{"compound": "K2CaNpF8", "space_group": "I-4m2", "method": "DFT (r2SCAN)", "E_form [eV atom⁻¹]": -3.78}
{"compound": "C12H12BN8Tl", "space_group": "#2", "method": "r2SCAN+rVV10", "average electron effective mass [m₀]": 4.90}
{"compound": "AlLa12Si5", "space_group": "#71", "method": "DFT (r2SCAN)", "single-crystal elastic constant C11 [GPa]": 68.2, "single-crystal elastic constant C12 [GPa]": 25.6, "single-crystal elastic constant C13 [GPa]": 31.6, "single-crystal elastic constant C22 [GPa]": 83.5, "single-crystal elastic constant C23 [GPa]": 28.7, "single-crystal elastic constant C33 [GPa]": 63.0}
{"compound": "Cu2SSe3", "space_group": "#6", "method": "DFT (r2SCAN)", "optical absorption per unit volume of a small spherical particle in water between 400 and 700 nm [μm²/μm³]": 18, "optical absorption per unit volume of a small spherical particle in water between 700 and 1350 nm [μm²/μm³]": 18}
{"compound": "Cl8Co2CrRb", "space_group": "#148", "method": "r2SCAN+U+rVV10", "density-of-states mass of conduction electrons [m₀]": 13, "CB effective density of states at 300 K [cm^-3]": 1.1e+21, "E(next same-spin CB) − E(lowest CB) [eV]": 0.00, "exchange splitting between the conduction band minima of the two spin channels [eV]": 1.31, "hole effective mass m_h* [m₀]": 7.1, "valence-band density-of-states effective mass [m₀]": 7.4}
{"compound": "Bi4LaPd15", "space_group": "#123", "method": "DFT (r2SCAN)", "CIE 1976 lightness": 82, "redness (a*)": 2, "colour coordinate b*": 2, "C*_ab": 2}
{"compound": "HfPTi", "space_group": "#62", "method": "DFT (r2SCAN)", "ρλ along the worst axis [×10⁻¹⁶ Ω m²]": 25.4, "transport spin polarization [%]": 4}
{"compound": "MoPd2Pt3", "space_group": "#65", "method": "DFT (r2SCAN)", "elastic shear modulus [GPa]": 95.5, "elastic modulus [GPa]": 254, "Poisson's coefficient ν": 0.33, "mass density [g/cm³]": 16.4, "K [GPa]": 249, "universal anisotropy index A^U": 0.44}
{"compound": "BGeNi5", "space_group": "#123", "method": "DFT (r2SCAN)", "mean Ni Bader volume [Å3]": 10.4, "mean Ge Bader volume [Å3]": 12.2, "mean B Bader volume [Å3]": 7.6}
{"compound": "PtSrZn", "space_group": "#62", "method": "DFT (r2SCAN)", "ε_2 at 3 eV excluding the intraband (Drude) term": 11, "ε_2 at 5 eV excluding the intraband (Drude) term": 3.6}
{"compound": "Cs2O13Ti6", "space_group": "#12", "method": "r2SCAN shifted to the HSE06 gap", "E_onset (direct absorption, α = 1/μm) [eV]": 4.47, "calculated onset energy in excess of the band gap E_g [eV]": 0.31, "E_onset (direct absorption, α = 10/μm) [eV]": 4.59, "absorption coefficient at 589 nm from direct transitions [per μm]": 0.00, "maximum theoretical PV efficiency for a 0.5-micrometer-thick absorber (direct absorption only) [%]": 0.0}
{"compound": "Rb2BeSiO4", "space_group": "Fddd", "method": "hybrid DFT (HSE06)", "calculated electronic band gap [eV]": 6.11}
{"compound": "MgSc2V2O8", "space_group": "C2", "method": "r2SCAN+U", "cell volume per atom [Å^3/atom]": 12.6}
{"compound": "SrZn2InAl", "space_group": "I4mm", "method": "DFT (r2SCAN)", "shortest Zn–Al distance [Å]": 2.58, "shortest Zn–In distance [Å]": 2.74, "shortest Sr–In distance [Å]": 3.46}
{"compound": "Ag2Ba5F12", "space_group": "#12", "method": "DFT (r2SCAN)", "mean Ag Bader volume [Å3]": 20.1, "mean Ba Bader volume [Å3]": 25.4, "mean F Bader volume [Å3]": 16.8}
{"compound": "CuHgF3", "space_group": "P-1", "method": "DFT (r2SCAN)", "calculated direct gap E_g^dir [eV]": 1.65, "calculated band gap in the presence of spin-orbit coupling [eV]": 1.59}